Relaxed structures from a DFT study of interstitial O near the interface of orthorhombic Hf0.5Zr0.5O2(100) on amorphous SiO2

They can include metastable forms and reference structures, such as a clean host or a free molecule. Learned potentials proposed many of the starting structures, and made any amorphous part.

A periodic cell (Hf25O175Si37Zr25, charge -1, net moment 1 μB), relaxed in r2SCAN:
262
Lattice="11.3069 0 0 0.0483 11.343 0 0 0 25.8547" pbc="T T T"
O 3.098 5.914 0.021
O 8.776 5.906 0.018
O 5.139 7.569 0.119
O 6.682 1.043 0.197
O 9.874 7.947 0.191
O 7.429 8.858 0.169
O 5.234 4.168 0.349
O 0.124 10.105 0.28
O 0.6 6.799 0.368
O 2.686 10.874 0.359
Zr 2.495 1.768 0.94
Hf 1.375 4.966 0.924
Hf 3.728 9.156 0.862
Zr 9.307 4.184 1.127
Zr 4.724 5.803 1.343
Zr 6.843 10.65 1.335
Hf 10.466 0.519 1.408
Hf 6.056 2.736 1.36
Hf 8.241 7.41 1.402
O 10.548 2.636 1.475
Zr 0.093 8.441 1.539
O 4.32 1.676 1.872
O 6.604 6.259 1.913
O 8.769 10.697 1.894
O 2.083 8.79 1.962
O 2.019 3.339 2.324
O 5.163 10.215 2.386
O 1.036 0.988 2.52
O 7.692 3.34 2.538
O 11.206 4.813 2.465
O 2.931 5.647 2.512
O 4.317 7.843 2.58
O 8.791 5.627 2.654
O 9.714 7.922 2.693
O 6.569 1.029 2.788
O 11.008 10.17 2.824
O 7.354 8.829 2.881
O 5.197 4.215 2.963
O 0.663 7.068 3.118
O 9.781 1.361 3.334
Zr 0.114 2.843 3.396
O 3.052 10.827 3.571
Zr 4.729 0.684 3.749
Zr 7.035 5.17 3.718
Zr 2.522 7.573 3.662
Zr 9.204 9.748 3.785
Hf 10.367 6.153 3.93
Hf 3.348 4.186 3.986
Hf 5.655 8.685 3.975
Hf 7.993 1.842 4.109
Hf 1.086 11.012 4.114
O 3.53 2.146 4.5
O 5.836 6.625 4.513
O 10.17 4.071 4.565
O 8.009 11.126 4.628
O 1.375 8.991 4.71
O 0.47 1.438 5.104
O 7.246 3.625 5.139
O 2.774 5.943 5.078
O 5.112 10.419 5.083
O 1.657 3.697 5.206
O 8.501 5.885 5.245
O 9.571 8.192 5.165
O 3.964 8.186 5.268
O 6.132 1.373 5.359
O 10.688 10.477 5.353
O 4.648 4.344 5.712
O 0.122 6.499 5.731
O 6.968 8.851 5.69
O 2.509 11.244 5.762
O 9.047 2.027 5.917
Zr 2.28 1.975 6.284
Zr 4.587 6.417 6.291
Zr 0.054 8.671 6.282
Zr 9.089 4.133 6.353
Zr 6.853 10.948 6.352
Hf 8.161 7.481 6.598
Hf 3.629 9.748 6.632
Hf 10.359 0.721 6.682
Hf 5.826 2.977 6.69
Hf 1.36 5.213 6.663
O 6.435 6.271 7.128
O 4.117 1.831 7.224
O 10.956 4.02 7.198
O 1.932 8.609 7.195
O 8.681 10.89 7.246
O 0.847 1.2 7.643
O 3.142 5.737 7.705
O 9.898 8.01 7.721
O 5.375 10.294 7.693
O 7.599 3.499 7.791
O 1.999 3.476 7.949
O 8.784 5.752 7.88
O 4.29 8.047 7.88
O 11.043 10.275 7.863
O 6.518 1.221 8.005
O 5.221 4.045 8.444
O 0.752 6.325 8.377
O 7.506 8.633 8.354
O 3.054 10.87 8.4
O 9.773 1.816 8.502
Zr 6.944 5.301 8.938
Zr 2.508 7.503 8.901
Zr 9.22 9.796 8.922
Zr 4.728 0.712 8.977
Zr 0.184 2.962 8.983
Hf 10.212 6.496 9.216
Hf 1.209 10.895 9.169
Hf 5.699 8.778 9.311
Hf 7.917 2.002 9.384
Hf 3.417 4.123 9.368
O 5.684 6.684 9.716
O 1.208 8.834 9.691
O 10.297 4.422 9.854
O 8.231 0.005 10.022
O 3.52 2.046 10.015
O 0.629 1.279 10.148
O 2.728 5.896 10.294
O 9.605 8.225 10.292
O 5.159 10.538 10.28
O 8.403 6.056 10.433
O 10.709 10.454 10.397
O 7.287 3.78 10.453
O 1.586 3.623 10.641
O 3.89 8.283 10.587
O 6.177 1.532 10.658
O 7.017 9.016 10.98
O 4.653 4.368 11.08
O 11.316 6.619 11.052
O 9.141 2.279 11.198
O 2.257 10.899 11.155
Zr 2.176 1.622 11.533
Zr 9.039 4.353 11.522
Zr 4.46 6.479 11.484
Zr 0.145 8.743 11.476
Hf 9.984 0.485 11.697
Zr 6.753 11.031 11.701
Hf 1.237 5.341 11.881
Hf 8.246 7.636 11.872
Hf 5.907 3.114 12.124
O 6.393 6.445 12.195
O 1.836 8.298 12.34
Hf 3.356 9.579 12.336
O 10.863 4.069 12.549
O 0.265 1.553 12.644
O 8.474 11.166 12.64
O 3.007 5.883 12.874
O 9.908 8.254 12.923
O 3.477 1.048 12.979
O 8.787 5.884 13.021
O 10.998 10.41 12.974
O 5.176 10.443 13.111
O 6.089 1.334 13.17
O 4.625 7.809 13.234
O 1.902 3.361 13.257
O 7.451 3.876 13.255
Si 0.29 2.948 13.43
O 4.541 3.494 13.602
Si 6.119 7.31 13.611
O 7.303 8.36 13.576
Si 4.795 0.557 13.795
O 0.794 5.926 13.815
Si 10.361 9.358 14.041
Si 7.821 5.215 14.163
O 2.723 9.933 14.221
Si 3.16 3.584 14.384
Si 2.273 6.194 14.361
O 6.513 6.092 14.661
O 11.112 2.761 14.909
O 0.321 8.799 14.86
O 9.222 9.673 15.144
O 2.883 4.945 15.205
O 2.54 7.506 15.243
Si 1.892 8.998 15.224
O 4.727 0.695 15.422
O 2.822 2.399 15.442
O 8.736 4.993 15.473
O 0.386 0.324 16.02
Si 11.101 1.807 16.208
Si 4.041 1.858 16.345
O 9.55 7.379 16.434
O 9.531 1.631 16.55
O 5.023 3.153 16.532
Si 9.231 8.969 16.614
Si 9.441 5.789 16.703
O 1.797 9.596 16.754
O 10.829 5.034 17.074
Si 0.547 10.527 17.198
O 7.47 3.029 17.322
O 0.561 2.648 17.356
O 7.781 9.152 17.362
O 10.449 9.706 17.416
O 3.55 1.444 17.833
Si 8.708 2.154 17.83
Si 6.009 3.528 17.754
Si 11.076 3.823 18.141
O 6.062 5.107 18.136
O 8.615 5.56 18.052
O 0.756 0.013 18.572
O 8.153 0.866 18.612
O 9.716 3.098 18.693
Si 7.06 8.898 18.814
Si 7.319 5.789 18.941
O 5.524 2.651 19.029
O 5.445 9.052 19.076
O 7.283 7.361 19.204
Si 4.159 1.819 19.303
O 0.633 4.326 19.38
O 1.299 6.888 19.705
O 7.773 9.908 19.849
Si 8.419 0.013 19.954
O 4.476 0.425 20.022
Si 0.281 10.914 20.042
O 0.585 9.345 20.079
O 10.026 11.166 20.192
O 7.496 5.045 20.349
O 3.279 2.662 20.384
Si 1.153 5.432 20.403
O 3.126 8.703 20.417
Si 4.74 8.787 20.537
Si 1.588 8.218 20.591
O 2.618 5.082 20.951
O 0.919 0.374 21.242
O 7.834 0.856 21.167
O 5.087 4.396 21.151
O 5.31 7.447 21.247
Si 3.59 3.901 21.418
Si 4.602 0.114 21.612
Si 6.607 4.614 21.621
O 5.173 9.938 21.6
O 0.167 5.546 21.686
O 1.133 7.93 22.124
O 7.232 3.253 22.171
O 5.555 1.199 22.32
Si 7.098 1.666 22.321
O 3.217 0.178 22.375
Si 1.677 0.509 22.652
O 6.604 5.768 22.752
Si 5.588 7.027 22.791
Si 0.515 6.611 22.869
O 3.43 3.628 23.006
O 1.497 2.015 23.208
O 4.194 6.659 23.494
O 6.305 8.215 23.644
O 7.806 1.308 23.694
O 1.727 6.12 23.802
O 10.529 6.776 23.803
O 1.252 10.774 23.769
Si 2.626 2.773 24.13
Si 2.97 6.856 24.546
O 3.499 1.735 24.982
O 2.811 8.377 25.057
Si 8.021 1.599 25.241
Si 6.066 8.636 25.171
Si 10.372 6.45 25.405
Si 1.269 10.942 25.373
O 1.963 3.521 25.459
O 5.349 10.039 25.564
O 9.314 0.819 25.671
O 10.851 4.802 25.671
O 0.753 1.095 25.802
O 7.944 3.128 25.796

A periodic cell (Hf25O175Si37Zr25, charge -2), relaxed in r2SCAN:
262
Lattice="11.3069 0 0 0.0483 11.343 0 0 0 25.8547" pbc="T T T"
O 3.109 5.926 0.013
O 5.148 7.592 0.125
O 6.681 1.061 0.198
O 9.875 7.966 0.196
O 7.433 8.884 0.168
O 5.333 4.263 0.317
O 0.069 10.114 0.26
O 2.641 10.787 0.26
O 0.595 6.793 0.361
Hf 3.727 9.148 0.849
Hf 1.379 4.936 0.885
Zr 9.26 4.219 1.088
Zr 2.523 1.449 1.244
Hf 6.081 2.792 1.314
Zr 4.721 5.827 1.349
Zr 6.839 10.663 1.337
Hf 10.412 0.539 1.387
Hf 8.239 7.443 1.41
O 10.445 2.665 1.453
Zr 0.102 8.452 1.53
O 4.409 1.834 1.896
O 6.596 6.319 1.943
O 2.096 8.75 1.942
O 8.779 10.688 1.873
O 2.015 3.276 2.342
O 5.171 10.169 2.355
O 0.814 1.064 2.518
O 7.666 3.364 2.531
O 11.209 4.823 2.463
O 2.889 5.629 2.486
O 8.787 5.65 2.642
O 4.315 7.814 2.593
O 9.722 7.945 2.694
O 6.568 0.996 2.787
O 11.062 10.178 2.821
O 7.376 8.855 2.897
O 5.184 4.297 2.957
O 2.956 11.329 2.975
O 0.648 7.106 3.149
O 9.701 1.378 3.323
Zr 0.053 2.871 3.362
Zr 4.671 0.679 3.69
Zr 7.028 5.194 3.71
Zr 2.527 7.544 3.655
Zr 9.249 9.791 3.765
Hf 10.363 6.159 3.917
Hf 3.329 4.181 3.965
Hf 5.665 8.679 3.96
Hf 7.943 1.845 4.111
Hf 1.224 11.052 4.059
O 3.573 2.192 4.538
O 5.856 6.64 4.538
O 10.159 4.105 4.575
O 8.016 11.122 4.64
O 1.509 9.069 4.692
O 5.042 10.413 5.01
O 0.486 1.445 5.07
O 7.233 3.642 5.136
O 2.774 5.941 5.068
O 1.652 3.712 5.22
O 8.5 5.911 5.245
O 9.56 8.235 5.165
O 3.973 8.173 5.272
O 10.734 10.491 5.323
O 6.129 1.367 5.384
O 4.654 4.369 5.718
O 0.132 6.539 5.726
O 6.935 8.867 5.704
O 2.538 11.292 5.744
O 9.051 2.049 5.909
Zr 0.058 8.701 6.244
Zr 2.278 1.978 6.27
Zr 9.076 4.146 6.346
Zr 4.589 6.423 6.289
Zr 6.84 10.944 6.337
Hf 10.367 0.731 6.635
Hf 8.158 7.504 6.586
Hf 3.581 9.766 6.588
Hf 5.81 2.985 6.677
Hf 1.352 5.225 6.653
O 6.433 6.304 7.143
O 4.106 1.864 7.248
O 10.942 4.049 7.199
O 1.91 8.612 7.188
O 8.674 10.913 7.233
O 0.823 1.227 7.636
O 3.128 5.749 7.701
O 9.906 8.034 7.705
O 5.336 10.31 7.654
O 7.583 3.513 7.788
O 11.042 10.292 7.843
O 8.776 5.774 7.877
O 4.269 8.06 7.89
O 6.509 1.222 8.02
O 1.984 3.492 7.958
O 5.215 4.071 8.447
O 0.746 6.333 8.383
O 7.501 8.668 8.351
O 3.038 10.88 8.404
O 9.76 1.832 8.496
Zr 6.936 5.315 8.931
Zr 2.498 7.513 8.893
Zr 9.222 9.82 8.899
Zr 4.709 0.718 8.958
Zr 0.17 2.973 8.969
Hf 10.206 6.513 9.201
Hf 1.197 10.916 9.154
Hf 5.686 8.79 9.288
Hf 7.908 2.012 9.371
Hf 3.408 4.134 9.358
O 5.68 6.702 9.723
O 1.203 8.852 9.687
O 10.288 4.439 9.85
O 8.232 0.017 10.026
O 3.518 2.059 10.021
O 0.627 1.294 10.145
O 2.726 5.908 10.293
O 9.594 8.242 10.28
O 5.166 10.546 10.259
O 8.395 6.07 10.429
O 10.703 10.471 10.384
O 7.28 3.79 10.452
O 1.577 3.638 10.646
O 3.883 8.296 10.601
O 6.173 1.542 10.67
O 11.307 6.634 11.046
O 7.001 9.022 10.985
O 4.646 4.376 11.087
O 9.137 2.292 11.195
O 2.252 10.911 11.159
Zr 2.169 1.637 11.526
Zr 9.035 4.365 11.51
Zr 4.46 6.488 11.482
Zr 0.133 8.757 11.458
Hf 9.968 0.498 11.686
Zr 6.744 11.038 11.692
Hf 1.231 5.357 11.871
Hf 8.234 7.646 11.858
Hf 5.902 3.12 12.118
O 6.392 6.443 12.2
O 1.815 8.306 12.344
Hf 3.337 9.582 12.325
O 10.86 4.084 12.542
O 0.252 1.564 12.642
O 8.464 11.179 12.64
O 2.997 5.897 12.872
O 9.899 8.259 12.911
O 3.462 1.069 12.986
O 8.786 5.891 13.017
O 10.986 10.419 12.965
O 5.154 10.451 13.095
O 6.076 1.339 13.18
O 4.624 7.803 13.248
O 1.903 3.369 13.255
O 7.451 3.877 13.253
Si 0.288 2.963 13.418
O 4.544 3.507 13.613
Si 6.12 7.308 13.614
O 7.299 8.361 13.578
Si 4.778 0.561 13.789
O 0.785 5.931 13.815
Si 10.349 9.364 14.026
Si 7.827 5.215 14.156
O 2.711 9.938 14.222
Si 3.159 3.593 14.383
Si 2.264 6.204 14.358
O 6.524 6.094 14.668
O 11.124 2.791 14.905
O 0.304 8.811 14.861
O 9.206 9.665 15.13
O 2.879 4.956 15.204
O 2.519 7.514 15.249
Si 1.876 9.009 15.223
O 4.697 0.674 15.422
O 2.822 2.414 15.45
O 8.749 4.979 15.463
O 0.375 0.341 16.003
Si 11.115 1.835 16.199
Si 4.025 1.838 16.352
O 9.531 7.369 16.447
O 9.546 1.675 16.546
O 5.043 3.098 16.56
Si 9.215 8.964 16.597
Si 9.435 5.774 16.703
O 1.773 9.615 16.753
O 10.832 5.046 17.099
Si 0.515 10.545 17.184
O 0.585 2.669 17.346
O 7.763 9.153 17.34
O 7.475 2.963 17.417
O 10.425 9.71 17.401
O 3.51 1.428 17.837
Si 6.002 3.455 17.805
Si 8.759 2.131 17.872
O 8.587 5.51 18.031
Si 11.107 3.831 18.156
O 6.037 5.038 18.168
O 0.675 0.058 18.551
O 8.302 0.796 18.635
O 9.759 3.092 18.724
Si 7.073 8.875 18.8
Si 7.301 5.75 18.931
O 5.501 2.56 19.063
O 7.268 7.328 19.148
O 5.469 9.055 19.092
Si 4.105 1.769 19.325
O 0.677 4.328 19.389
O 1.413 6.851 19.729
O 7.834 9.844 19.842
O 4.343 0.353 20.035
O 0.695 9.334 19.965
Si 0.325 10.891 20.039
Si 8.534 11.286 19.991
O 10.074 11.07 20.33
O 3.265 2.631 20.416
O 7.489 5.042 20.353
Si 1.191 5.41 20.444
O 3.183 8.689 20.482
Si 1.639 8.209 20.587
Si 4.795 8.777 20.566
O 2.608 5.009 21.068
O 1.034 0.345 21.198
O 7.828 0.797 21.157
O 5.089 4.35 21.184
O 5.378 7.436 21.26
Si 3.602 3.829 21.501
Si 4.582 0.083 21.623
Si 6.614 4.586 21.628
O 5.247 9.941 21.607
O 0.151 5.586 21.674
O 7.276 3.223 22.13
O 1.079 7.982 22.093
O 5.528 1.231 22.232
Si 7.085 1.642 22.286
O 3.249 0.08 22.481
Si 1.702 0.473 22.66
O 6.632 5.733 22.764
Si 5.625 6.999 22.809
Si 0.501 6.653 22.86
O 3.498 3.498 23.073
O 1.537 1.962 23.231
O 4.225 6.627 23.488
O 7.734 1.267 23.677
O 6.333 8.194 23.655
O 1.155 10.762 23.738
O 1.74 6.174 23.753
O 10.52 6.807 23.8
Si 2.591 2.751 24.236
Si 2.989 6.85 24.529
O 2.845 8.374 25.018
Si 8.004 1.598 25.211
O 3.413 1.791 25.218
Si 6.073 8.653 25.17
O 1.821 3.692 25.291
Si 1.201 10.954 25.34
Si 10.351 6.473 25.404
O 5.352 10.058 25.538
O 9.306 0.821 25.605
O 7.94 3.138 25.738
O 10.786 4.833 25.672
O 0.767 1.101 25.849
O 8.724 5.96 25.847

A periodic cell (Hf25O175Si37Zr25, charge -2), relaxed in r2SCAN:
262
Lattice="11.3069 0 0 0.0483 11.343 0 0 0 25.8547" pbc="T T T"
O 0.762 1.072 0.016
O 7.49 8.895 0.125
O 6.715 1.055 0.179
O 5.195 7.591 0.151
O 9.945 7.773 0.178
O 2.677 10.81 0.25
O 5.447 4.272 0.321
O 0.092 10.064 0.259
O 1.039 6.891 0.64
Hf 1.389 5.007 0.906
Hf 3.747 9.17 0.904
Zr 9.243 4.204 1.087
Zr 2.527 1.456 1.269
Hf 6.107 2.771 1.31
Zr 4.745 5.817 1.327
Zr 6.86 10.666 1.344
Hf 10.433 0.534 1.397
O 10.459 2.713 1.424
Hf 8.206 7.446 1.417
Zr 0.186 8.391 1.517
O 4.44 1.813 1.879
O 8.796 10.695 1.877
O 6.598 6.343 1.996
O 2.134 8.921 2.092
O 2.057 3.282 2.346
O 5.193 10.18 2.374
O 0.82 1.088 2.524
O 7.692 3.371 2.513
O 11.269 4.854 2.498
O 2.924 5.648 2.475
O 8.814 5.658 2.582
O 4.334 7.814 2.59
O 9.733 7.952 2.648
O 6.598 1.001 2.783
O 11.076 10.194 2.831
O 7.384 8.85 2.862
O 2.928 0.039 2.991
O 5.202 4.286 2.955
O 9.723 1.419 3.295
O 0.65 7.188 3.277
Zr 0.086 2.896 3.377
Zr 4.699 0.692 3.7
Zr 7.038 5.189 3.709
Zr 2.556 7.571 3.676
Zr 9.283 9.776 3.756
Hf 10.364 6.182 3.922
Hf 3.345 4.194 3.959
Hf 5.683 8.672 3.962
Hf 1.25 11.043 4.05
Hf 7.971 1.841 4.113
O 3.608 2.213 4.546
O 5.87 6.63 4.549
O 10.148 4.106 4.56
O 8.049 11.12 4.632
O 1.586 9.103 4.773
O 5.058 10.404 5.003
O 0.5 1.435 5.067
O 7.244 3.63 5.129
O 2.78 5.942 5.08
O 9.587 8.206 5.143
O 1.647 3.712 5.197
O 8.501 5.908 5.225
O 4.004 8.164 5.277
O 10.748 10.473 5.328
O 6.149 1.357 5.385
O 4.67 4.372 5.723
O 6.97 8.864 5.682
O 2.572 11.319 5.745
O 0.114 6.513 5.76
O 9.072 2.042 5.907
Zr 0.073 8.688 6.248
Zr 2.29 1.983 6.263
Zr 9.089 4.139 6.341
Zr 4.601 6.415 6.301
Zr 6.854 10.934 6.331
Hf 10.384 0.719 6.634
Hf 8.173 7.496 6.583
Hf 3.568 9.759 6.576
Hf 5.819 2.978 6.676
Hf 1.362 5.218 6.655
O 6.451 6.309 7.147
O 10.952 4.027 7.191
O 1.914 8.595 7.212
O 8.687 10.907 7.232
O 4.117 1.868 7.251
O 0.836 1.219 7.634
O 5.339 10.303 7.636
O 3.139 5.74 7.712
O 9.912 8.032 7.702
O 7.594 3.507 7.783
O 11.054 10.282 7.846
O 8.791 5.767 7.868
O 4.276 8.053 7.893
O 6.52 1.214 8.02
O 1.994 3.486 7.952
O 7.508 8.669 8.341
O 5.228 4.07 8.447
O 0.756 6.318 8.394
O 3.045 10.868 8.401
O 9.77 1.819 8.499
Zr 4.716 0.709 8.949
Zr 6.947 5.309 8.93
Zr 2.509 7.506 8.905
Zr 9.23 9.816 8.899
Zr 0.178 2.964 8.967
Hf 10.216 6.505 9.201
Hf 1.208 10.906 9.159
Hf 5.693 8.785 9.281
Hf 7.917 2.005 9.371
Hf 3.417 4.128 9.356
O 5.688 6.695 9.723
O 1.209 8.844 9.698
O 10.289 4.431 9.844
O 8.239 0.011 10.028
O 3.528 2.051 10.019
O 0.64 1.286 10.143
O 5.18 10.54 10.249
O 2.735 5.899 10.3
O 9.6 8.236 10.279
O 8.401 6.065 10.428
O 10.71 10.466 10.389
O 7.287 3.784 10.452
O 1.585 3.633 10.64
O 3.888 8.29 10.606
O 6.183 1.535 10.672
O 11.309 6.627 11.05
O 7.008 9.016 10.982
O 4.652 4.37 11.088
O 9.144 2.288 11.198
O 2.265 10.903 11.164
Zr 2.18 1.632 11.523
Zr 9.041 4.36 11.51
Zr 4.467 6.481 11.484
Zr 0.134 8.751 11.464
Hf 9.97 0.492 11.689
Zr 6.746 11.032 11.691
Hf 1.24 5.353 11.871
Hf 8.237 7.641 11.858
Hf 5.909 3.114 12.12
O 6.397 6.442 12.202
Hf 3.337 9.571 12.337
O 1.813 8.299 12.354
O 10.869 4.081 12.532
O 0.261 1.559 12.639
O 8.464 11.175 12.641
O 3.003 5.898 12.877
O 9.897 8.256 12.914
O 3.465 1.073 12.991
O 8.789 5.886 13.022
O 10.983 10.416 12.973
O 5.152 10.45 13.097
O 6.08 1.335 13.183
O 1.91 3.37 13.249
O 7.453 3.873 13.257
O 4.626 7.803 13.25
Si 0.297 2.961 13.409
O 4.551 3.507 13.616
Si 6.122 7.308 13.615
O 7.301 8.361 13.576
Si 4.78 0.561 13.793
O 0.788 5.927 13.814
Si 10.341 9.361 14.032
Si 7.826 5.213 14.16
O 2.705 9.935 14.231
Si 3.163 3.594 14.382
Si 2.264 6.204 14.361
O 6.522 6.094 14.668
O 11.126 2.798 14.893
O 0.293 8.807 14.87
O 9.194 9.661 15.132
O 2.881 4.956 15.204
Si 1.864 9.009 15.233
O 2.51 7.514 15.259
O 4.698 0.677 15.426
O 2.82 2.414 15.448
O 8.732 4.984 15.481
O 0.349 0.344 16
Si 11.1 1.844 16.186
Si 4.018 1.839 16.355
O 9.526 1.708 16.521
O 9.502 7.374 16.471
O 5.031 3.103 16.568
Si 9.193 8.971 16.606
Si 9.41 5.778 16.726
O 1.754 9.625 16.761
O 10.81 5.054 17.114
Si 0.493 10.555 17.186
O 0.572 2.674 17.335
O 7.741 9.172 17.349
O 7.457 2.97 17.437
O 10.404 9.72 17.405
O 3.498 1.428 17.839
Si 5.984 3.463 17.818
Si 8.748 2.134 17.861
O 8.567 5.51 18.059
Si 11.094 3.828 18.155
O 6.018 5.046 18.184
O 0.643 0.081 18.55
O 8.312 0.777 18.599
O 9.75 3.084 18.725
Si 7.043 8.894 18.807
Si 7.276 5.763 18.953
O 5.474 2.573 19.074
O 7.243 7.344 19.147
O 5.437 9.076 19.095
Si 4.076 1.784 19.329
O 0.674 4.314 19.385
O 1.348 6.859 19.704
O 0.664 9.344 19.925
O 7.8 9.866 19.852
Si 0.301 10.9 20.036
Si 8.518 11.303 19.979
O 4.324 0.377 20.055
O 10.052 11.08 20.345
O 3.218 2.648 20.406
O 7.45 5.069 20.386
Si 1.188 5.413 20.42
O 3.138 8.678 20.485
Si 1.586 8.213 20.563
Si 4.753 8.79 20.564
O 2.634 5.066 21.003
O 7.812 0.865 21.108
O 1.03 0.317 21.206
O 5.068 4.309 21.213
O 5.361 7.453 21.242
Si 3.557 3.845 21.491
Si 4.566 0.108 21.643
O 5.188 9.949 21.618
Si 6.58 4.596 21.66
O 0.175 5.541 21.679
O 0.98 7.988 22.055
O 7.269 3.25 22.18
O 5.54 1.231 22.256
Si 7.093 1.66 22.287
O 3.243 0.153 22.513
Si 1.678 0.478 22.675
O 6.556 5.75 22.789
Si 0.425 6.662 22.836
Si 5.561 7.029 22.802
O 3.364 3.548 23.056
O 1.447 1.956 23.242
O 4.12 6.709 23.42
O 10.322 6.769 23.631
O 6.292 8.212 23.649
O 7.783 1.245 23.651
O 1.607 6.299 23.842
O 1.17 10.744 23.75
Si 2.437 2.839 24.237
Si 2.955 6.851 24.56
O 2.877 8.359 25.115
Si 8.045 1.57 25.19
O 1.577 3.799 25.185
Si 9.89 6.416 25.157
Si 6.092 8.655 25.178
O 3.311 1.965 25.264
Si 1.218 10.931 25.355
O 9.338 0.788 25.6
O 5.377 10.058 25.576
O 8.004 3.116 25.702
O 10.686 5.106 25.729
O 8.389 5.961 25.675
O 3.232 5.786 25.757
